DFT results

Cu2HgSnTe4 [I-42m] was studied in DFT (LDA), where its formation energy from the elements equals -0.08 eV/atom.
Within RPA@r²SCAN, HfAu2 [I4/mmm] is found to have a formation energy from the elements of -0.54 eV/atom.